PBEsol predicts that MnCa₅Se₆ (C2/m) has a magnetic moment of 0.4 Bohr magnetons per atom.
r2SCAN gives PrRbO₂ (R3̄m) a magnetic moment of 0.5 Bohr magnetons per atom.
PBEsol gives Ca2RhO4 (I4/mmm) a magnetic moment of 0.1 Bohr magnetons per atom.
B1WC gives CoBaSe₂O₈ (R3̄) (magnetic moments in a 120° spiral) a magnetic moment of 0.0 Bohr magnetons per atom.
LDA gives RuMnI₆ (C2/m) a magnetic moment of 0.6 Bohr magnetons per atom.
AM05 predicts that MnRh₃As₄ (Pm) has a magnetic moment of 0.1 Bohr magnetons per atom.
HSE06 predicts that Co9AuSn2 (P-3m1) (remark: doubtful: the cells may be in different spin or electronic states, so their differences needn't come from the stated change) has a magnetic moment of 1.4 Bohr magnetons per atom.
PBEsol+SOC gives Co₅MoSi₄ (P4/mmm) a magnetic moment of 0.2 Bohr magnetons per atom.